With RPBE//rev-vdW-DF2, we obtain for the reaction MoH2Cp2* → MoH2(Cp)* + (Cp)* on Mo(321) precovered with 1.8 (Cp) per nm² (1.67 nm² cell) (remark: the barrier may be far too high, as the path may not begin at the reactant's lowest pose) a transition-state energy relative to that on the clean surface, both referenced to the gas phase of 2.33 eV.
Calculations on the first transition state in the aqueous oxidation of the Si-C bond of Si(OH)2F-CH3 (a cluster model of a low-k organosilicate) by peracetic acid (3 further explicit waters, etchant at 1 mol/L, multistep oxidation; at this point: Si-O forms and H transfer) with ωB97M-V/SMD//B3LYP-D4 yield a Wiberg bond index of the Si–C bond to the leaving group of 0.79, an IAO atomic charge at the Si centre of 1.84 e, a leaving C atom charge (IAO) of -0.94 e and a WBI(Si–O, forming) of 0.27.
Calculations on Ti substituted on the Sc site at the Al3Sc (L1₂) Σ11 (113)[1-10] symmetric tilt boundary (1.81 solute atoms per nm²) with DFT (r2SCAN) yield a minimum Ti-Al distance of 2.71 Å, a minimum Ti-Sc distance of 2.93 Å, a Ti solute Bader net charge of 0.77 e and a normal expansion relative to the clean grain boundary of -0.05 Å.
Calculations on gaseous InMe2(AsH3) (name: (arsine)dimethylindium) with binary-encounter-Bethe (BEB) theory on G0W0 levels//ωB97X-D3(BJ) (remark: not checked against measurements) yield a total electron impact ionisation cross-section at 8 eV of 0.438 Å², a total electron impact ionisation cross-section at 10 eV of 1.11 Å², a total electron impact ionisation cross-section at 12 eV of 2.12 Å², a total electron impact ionisation cross-section at 15 eV of 4.28 Å², a total electron impact ionisation cross-section at 20 eV of 8.28 Å² and a total electron impact ionisation cross-section at 30 eV of 13.5 Å².
Calculations on the reaction ZrCp2Cl2* + Al(C2H5)3* → Al(C2H5)3Cl* + ZrCp2Cl* on Al-terminated D023-ZrAl3(110) with RPBE//rev-vdW-DF2 (remark: this method puts whole depositions too far uphill) yield a Δ_rE for separately adsorbed species of -0.22 eV.
With r2SCAN on HSE06 geometries, we obtain for substitutional Pt on the Al site in corundum (Al2O3) (charge -2, spin 1/2, about C1 symmetry, nucleus: O with 3 Al at 1.79 to 1.88 Å and 1 Pt at 2.12 Å, 2.12 Å from the atom with the most spin) (remark: this charge is never the stable one; in a test radical the isotropic part was over 25% off the all-electron value) an isotropic ¹⁷O HFCC of -60.8 MHz and a ¹⁷O anisotropic HFCC A_aniso (A∥ = A_iso + 2A_aniso) of -16.7 MHz.
Calculations on an O atom (bonded to 4 In at 2.10 to 2.25 Å) in a-InZnO (In:Zn = 5:1) (defect-free, quenched sample 7) with DFT (r2SCAN) (remark: such values missed their lab check; a learned potential made the glass) yield a C_Q(¹⁷O) of 0.81 MHz and a quadrupole asymmetry parameter η of 0.33.
Calculations on a recoiling W atom in WSe2 (2H polytype, bonded to 6 Se, 150-atom cell at 0 K, at r2SCAN+rVV10's lattice, kicked along [-0.32 1 -0.68 -0.47], 16° from pointing at a bonded neighbour, on a line that passes 0.7 Å from the Se atom 2.4 Å ahead, one trajectory after a recoil of 29.7 eV) with r2SCAN molecular dynamics yield a potential energy increase ΔU with respect to the ideal lattice after 94.43 fs of 20.15 eV, a potential energy increase ΔU with respect to the ideal lattice after 142.3 fs of 20.46 eV, a potential energy increase ΔU with respect to the ideal lattice after 209.8 fs of 21.93 eV, a potential energy increase ΔU with respect to the ideal lattice after 318.81 fs of 19.82 eV, a potential energy increase ΔU with respect to the ideal lattice after 469.8 fs of 18.38 eV and a potential energy increase ΔU with respect to the ideal lattice after 709.74 fs of 17.35 eV.
Calculations on an O atom (bonded to 1 In, 1 Ga and 1 Zn; 3.98 Å from the defect) at an O vacancy with one H 4.0 Å away (charge -1; as H on metal; the missing O was bonded to 1 In, 1 Ga and 1 Zn; the metals nearest to the vacant site are Ga at 1.4 Å, In at 1.7 Å, Zn at 2.2 Å, Zn at 3.3 Å and In at 3.5 Å) in InGaZnO4 (amorphous) with LAK on r2SCAN geometries (remark: such values missed their lab check; a learned potential made the glass; metals trap two of the electrons, and in HSE06 such forms are almost never as stable as charge +1) yield a C_Q(¹⁷O) of 5.36 MHz.
Calculations on the reaction Si3H8* → SiH3SiHSiH3* + H* on Si-terminated IrSi(011) (axes b < a < c) precovered with 2.5 CH2CHCH2 per nm² (1.57 nm² cell) with harmonic transition-state theory on optB88-vdW//rev-vdW-DF2 (remark: the same calculation in rev-vdW-DF2 missed its lab check on clean surfaces' barriers; the layer rearranges into a higher form than its reference, and a lower one may exist; an adsorbate has partly split) yield a log10 of the reverse rate constant in s⁻¹ at 300 °C, per site at unit coverages of -5.2.
Calculations on a Zn atom (bonded to 4 O at 1.96 to 2.02 Å) in a-In–Ga–Zn–O with cation ratio In:Ga:Zn = 2:1:3 (defect-free, quenched sample 3) with HSE06 on r2SCAN geometries (remark: such values missed their lab check; a learned potential made the glass) yield a ⁶⁷Zn quadrupolar coupling constant C_Q of 21.4 MHz.
Calculations on substitutional Sn on the Hf site neighboring substitutional Sn on the Hf site in m-HfO2 (charge -1, spin 1/2, about C1 symmetry) with r2SCAN on HSE06 geometries (remark: this charge is never the stable one) yield a total spin population on the Hf atoms of 0.09 electrons, a total spin population on the O atoms of 0.51 electrons and a total spin population on the Sn atoms of 0.40 electrons.
Calculations on the bond scission of adsorbed BHF2 that gives BF2* and H* on platinum (111) with rev-vdW-DF2 (remark: not checked against measurements) yield a Δ_rE for separately adsorbed species of -1.26 eV.
With r2SCAN molecular dynamics, we obtain for the recoil ejection of Ga from the surface of GaAs(110) surface without adsorbates (kick 25° from the outward normal at a random open azimuth to the Ga atom, which has 3 Ga-As bonds to the surface and lies 0.66 Å below the highest atom, 1.35 nm² cell at 0 K, one trajectory after a recoil of 6.752 eV) an outward normal displacement of Ga at t = 13.66 fs of 0.52 Å, an outward normal displacement of Ga at t = 27.91 fs of 1.02 Å, an outward normal displacement of Ga at t = 44.15 fs of 1.51 Å, an outward normal displacement of Ga at t = 61.7 fs of 2.01 Å, an outward normal displacement of Ga at t = 80.5 fs of 2.50 Å and an outward normal displacement of Ga at t = 104.86 fs of 3.07 Å.
Calculations on the aqueous cleavage of the Si-N bond of Si(OH)3-NHSi(OH)3 (a cluster model of silicon nitride) by OH⁻ with N(CH3)4⁺ (3 further explicit waters, etchant at 1 mol/L, its parts already together, associative path) with ωB97M-V/SMD//B3LYP-D4 (remark: this method missed its lab check) yield a Gibbs free energy of the reactant complex relative to the separated reactants at 25 °C of -30.3 kJ/mol, a relative Gibbs energy of TS1 (Si-O bond forming and H transfer, 25 °C, separated reactants taken as zero) of 14.1 kJ/mol, a G_rel of the 1st intermediate (adduct, T = 25 °C, referenced to separated reactants) of 1.5 kJ/mol, a relative Gibbs energy of TS2 (hydrogen transfer, 25 °C, separated reactants as zero) of 25.0 kJ/mol, a ΔG of the second intermediate vs. separated reactants (adduct, 25 °C) of -25.7 kJ/mol and a Gibbs free energy of TS3 (Si-N bond cleavage) relative to the separated reactants at 25 °C of -19.8 kJ/mol.
With r2SCAN with half a core hole, we obtain for the mean spectrum of 48 random O atoms in a-InZnO (In:Zn = 1:5) (defect-free, 1 eV broadening, energy scale calibrated to ZnO's measured peak) (remark: such values missed their lab check; a learned potential made the glass) a leading-edge position of the O K-edge XAS at σ_abs = 0.25 Mb of 531.59 eV, an O K-edge XAS intensity-weighted average energy (IWAE, 528–548 eV) of 538.77 eV and a photon energy hν of the single maximum in the O K-edge photoabsorption cross-section of 537.3 eV.